First-principles data

In experiments on FePd3 (Cu3Au type (L1_2), Pm-3m), the saturation moment per atom is 0.975 μB. FePd₃ (R-3m) was studied in hybrid DFT (HSE06) (remark: doubtful: the cells may be in different spin or electronic states, so their differences needn't come from the stated change), where its net moment equals 1.05 μB per atom. The (0001) surface of Pu2O3 (P-3m1) (11.7 Å film) was studied in vdW-DF2, where its net moment equals 2.00 μB per atom. A (110) slab of TiRu (~9 Å thick, outermost Ti replaced by Fe) was studied in DFT (LDA), where its net moment equals 0.84 μB per atom. The (110) surface of Ba2PoMnO6 (Fm-3m) (11.6 Å film) was studied in DFT (r2SCAN) (remark: not the ground state), where its net moment equals 0.30 μB per atom. Within vdW-DF-C09, a sheet of VSnS2Se2 (P2/m) (2 layers) (remark: doubtful: the cells may differ in a second way, such as a distortion that only some of them made, so their differences needn't come from the stated change) is found to have a net moment of 0.11 μB per atom. MnSbSe₂Br (Pnma) was studied in hybrid DFT (HSE06) (remark: not the ground state), where its net moment equals 1.00 μB per atom. Within DFT-PBEsol, a (110) film of Ti4IrCu (about 8 Å thick, with Au for the outermost Cu) is found to have a net moment of 0.12 μB per atom. RuNi₂Cu(11-20) surface (R3m) (thickness t = 5.1 Å) was studied in hybrid DFT (HSE06) (remark: doubtful), where its net moment equals 0.85 μB per atom. Within DFT (LDA), Ti₂ZrMoTe₈ (P2/m) (remark: not the ground state) is found to have a net moment of 0.00 μB per atom. Within DFT (LDA), RuFeSi(100) surface (Cmcm) (thickness t = 3.8 Å) is found to have a net moment of 0.47 μB per atom. The (11-20) surface of MnFePdNi (P3m1) (5.1 Å film) was studied in DFT-PBEsol, where its net moment equals 1.26 μB per atom. rock-salt uranium arsenide(001) surface (thickness t = 11.4 Å) was studied in rVV10, where its net moment equals 1.23 μB per atom. GdCu₂Ge₂(100) surface (I4/mmm) (thickness t = 8.1 Å) was studied in HSE03, where its net moment equals 1.49 μB per atom. Within DFT (LDA), V₂Sn₃S₁₀ (C2/m) is found to have a net moment of 0.12 μB per atom. Pt₂PdNi₃ (P3m1) was studied in WC, where its net moment equals 0.50 μB per atom. VCo₃(311) surface (Pm-3m) (thickness t = 6.3 Å) was studied in DFT-PBEsol (remark: doubtful), where its net moment equals 0.61 μB per atom. Within DFT-PBEsol, an atomically thin sheet of Ta₂CrS₅Se (Cm) (2-layer) is found to have a net moment of 0.22 μB per atom. PtFeO₂(11-20) surface (R-3m) (thickness t = 8.3 Å) was studied in TM, where its net moment equals 0.93 μB per atom. A (100) slab of Hf₃Si (~11 Å thick, outermost Hf replaced by Ti) was studied in DFT-PBEsol, where its net moment equals 0.05 μB per atom. Mg₁₃Mn(110) surface (C2/m) (thickness t = 14.2 Å) was studied in DFT-PBEsol (remark: not the ground state), where its net moment equals 0.20 μB per atom. Within DFT-PBEsol, SmB₂C₂(101) surface (P4/mbm) (thickness t = 7.6 Å) is found to have a net moment of 1.15 μB per atom. Within TASK, the (100) surface of YFeCrSi2 (I-4m2) (7.7 Å film) is found to have a net moment of 1.01 μB per atom. Within HISS, CrRh(110) surface (P4/mmm) (thickness t = 9.2 Å) is found to have a net moment of 1.85 μB per atom. Within DFT-PBEsol, a (110) film of Ir5CoAl4 (about 8 Å thick, with Rh for the outermost Co) is found to have a net moment of 0.14 μB per atom. Within hybrid DFT (HSE06), a (10-10) film of Fe3Al (about 9 Å thick ({10-10} on the underlying hexagonal axes), with Mn for the outermost Fe) is found to have a net moment of 2.07 μB per atom. Fe₂Co₂Ni(100) surface (I4mm) (thickness t = 4.9 Å) was studied in HSEsol (remark: doubtful: the run may have ended in a false, metastable or unconverged electronic or spin state), where its net moment equals 2.25 μB per atom. V₂Cr₂GaSe₈(110) surface (Imm2) (thickness t = 15.1 Å) was studied in r²SCAN+rVV10, where its net moment equals 0.69 μB per atom. The (11-20) surface of MoRu2Co (P-6m2) (8.1 Å film) was studied in WC, where its net moment equals 0.55 μB per atom. Within PBEsol+SOC, a (001) film of Rh3Ni4 (about 12 Å thick ({100} on the underlying cubic axes)) is found to have a net moment of 0.66 μB per atom. Within DFT (r2SCAN), MnCo₂PdNi₄ (Pmmm) is found to have a net moment of 1.31 μB per atom. Within DFT-PBEsol, Sc₂FeAl₄Ge₂(100) surface (I4/mmm) (thickness t = 8.0 Å) is found to have a net moment of 0.05 μB per atom. Ti₄CoAl₃(010) surface (Cm) (thickness t = 4.5 Å) was studied in DFT-PBEsol, where its net moment equals 0.03 μB per atom.